Computed values

r²SCAN run on Ru2Co3Ni (space group P3m1), (11-20) surface, 3.9 Å film (remark: doubtful) finished: vacuum work function = 4.4 eV
r2SCAN+rVV10 run on lead hafnate (PbHfO3) (space group P-1), N at the O position (next to 3 Hf), 1 out of 18 finished: substitutional energy = 5.1 eV
HSE12 run on Pb2CdS3 (space group Cmcm), (001) surface, 5.8 Å film (remark: doubtful: it includes the strain energy of another functional's geometry) finished: specific surface energy = 0.1 J/m²
HSE06 run on Cd2SPo (space group I-42d) finished: length of lattice vector a = 6.329 angstrom, c-axis length = 12.51 angstrom, theoretical density = 6.173 g/cm^3, mean nearest-neighbor separation = 2.657 angstrom, min. internuclear distance = 2.574 angstrom
LAK run on SrCa5Sn10 (space group Amm2) finished: DOS near EF (about ±0.4 eV) = 0.357 states/eV per atom
rev-vdW-DF2 run on Ca2Pt4GaSi3 (space group C222), As at the Si position (5-fold site), 1 out of 9 finished: DOS near EF (about ±0.4 eV) = 0.412 states/eV per atom
PBEsol run on Ti3Mo (space group Fm-3m) finished: atomic volume = 16 Å^3/atom
HSE06 run on La2HfZrO7 (space group Imma) finished: computed maximum gap around the Fermi energy = 5.752 eV, computed ε(lowest unoccupied) − ε(highest occupied) = 5.752 eV
HSE06 run on Nb2V2CN3 (space group P3m1), (11-20) surface, 4.3 Å film (remark: doubtful: the cells may be in different spin or electronic states, so their differences needn't come from the stated change) finished: DOS near EF (about ±0.2 eV) = 0.434 states/eV per atom
r2SCAN+D3(BJ) run on LaGa2 (space group Fd-3m), Pb substituting for Ga, 25% Pb finished: DOS near EF (about ±0.4 eV) = 0.475 states/eV per atom
vdW-DF-cx run on Sn3SiGe4 (space group Amm2), neutral Ge vacancy (site 3 of 3), relative to the pure elements, supercell of 32 atoms (remark: doubtful: it includes the strain energy of another functional's geometry) finished: E_f = 1.2 eV
HSE06 run on ZrTiWSi2 (space group Cmmm) finished: DOS near EF (about ±0.4 eV) = 0.291 states/eV per atom, largest normal-mode wavenumber at the simulation cell's Brillouin-zone center = 515.9 1/cm, E_mix (ref. Ti2WSi2 and Zr2WSi2, both P4/mbm) = 27.54 meV per atom